formula, symmetry, functional, remark, formation energy [eV per atom]
InSb2Se, "R3m, No. 160", OFR2, doubtful: it includes the strain energy of another functional's geometry, -0.22
NbTa5C3Se6, "Cm, No. 8", PET-OMat-S (machine-learned potential), doubtful: it includes the strain energy of another functional's geometry, -0.80
Al5Pt2Ni2Si3, "Fmm2, No. 42", GGA-PBEsol, -, -0.66
AlGa2In2Sb5, "I-4m2, No. 119", PET-OMat-S+D3(BJ) (machine-learned potential), -, -0.05